At the DFT-PBE level, orthorhombic WV₃B₄ in #25 shows a magnetization M of 0.00 μB/atom.
According to DFT-PBE, orthorhombic Fe₂YB₂ in #70 has a crystallographic density Dx of 6.03 g cm⁻³, a decomposition energy (negative if stable) of 45 meV per atom, an atomization energy per atom of 5.71 eV per atom and a DOS at the Fermi level of 0.74 per eV per atom.
According to DFT-r2SCAN, hexagonal Be₃CuMnTi in #186 has a ΔHf of -0.23 eV per atom.
According to DFT-r2SCAN, monoclinic HfYF₇ in #11 has a calculated electronic band gap of 7.58 eV.